Simulation summary

Crystal & Space group & Case & Theory & Remark & Result \\
\hline
BaRu$_{2}$O$_{5}$F$_{2}$ & C2 & - & r2SCAN+rVV10 & - & heat of formation -1.56 eV per atom \\
TlCaI$_{3}$ (thallium calcium iodide) & Imma & - & HSEsol & - & total magnetic moment per atom 0.00 μ_B/atom \\
FeMoTeO$_{6}$ & P2$_{1}$2$_{1}$2 & - & r2SCAN+U & - & mass density 5.16 g/cm^3 \\
V-Mn-Ni compound VMnNi$_{6}$ & P4/mmm & - & r2SCAN+rVV10 & - & E(lowest non-FM order) − E(FM) 86 meV per magnetic atom \\
KWOF5 & I4mm & - & DD-r2SCANH with spin-orbit coupling & - & calculated bandgap 10.18 eV \\
Cs$_{2}$Pu$_{2}$O$_{7}$ (cesium plutonium oxide) & I4/mmm & - & r2SCAN & - & mass density 6.83 g/cm^3; decomposition energy (negative if stable) 161 meV atom⁻¹; atomisation energy per atom 4.95 eV per atom; DOS at E$_{F}$ 0.34 per eV per atom \\
Rb$_{2}$CuP (rubidium copper phosphide) & Cmcm & gap: HSE06, wavelength: 589, thickness: 500 & r2SCAN+rVV10 with independent particles and HSE06's gap, where absorption reaches 1 per μm & - & photon energy at α = 1 × 10⁴ cm⁻¹ 2.39 eV \\
Zr2Co3Sb2 & P-4m2 & - & r2SCAN & - & mass density 8.49 g/cm^3; atomisation energy per atom 4.82 eV per atom; DOS at E$_{F}$ 0.202 per eV per atom \\
CaNi$_{2}$AlO$_{6}$ (calcium nickel aluminum oxide) & C2 & - & r2SCAN+rVV10 & the magnetic order is undecided & total magnetic moment per atom 0.00 μ_B/atom \\
Sc-Mo-Al compound ScMo$_{2}$Al$_{4}$ & I4/mmm & - & r2SCAN & - & bulk modulus 146 GPa \\
Cs$_{2}$NbF$_{6}$ (cesium niobium fluoride) & C2/m & - & r2SCAN & - & heat of formation -3.28 eV per atom \\
YBiTe3 & R-3m & - & HSE06 & - & calculated min. direct gap 1.40 eV \\